Computed values

Formula; Symmetry; Method; Result
orthorhombic ZrCoAs; Pnma; HSE; max. abs. magnetic moment per Co atom (within atomic spheres) 1.23 Bohr magnetons
triclinic KBaCo2Br8; P-1; HSE; "max. abs. magnetic moment per Co atom (within atomic spheres) 2.62 Bohr magnetons; max. abs. magnetic moment per Br atom (within atomic spheres) 0.14 Bohr magnetons"
CoV2F9; C2; HSE; "max. abs. magnetic moment per Co atom (within atomic spheres) 2.64 Bohr magnetons; max. abs. magnetic moment per V atom (within atomic spheres) 1.16 Bohr magnetons"
SrCaCu2O4; I4/mmm; HSE; max. abs. magnetic moment per Cu atom (within atomic spheres) 0.64 Bohr magnetons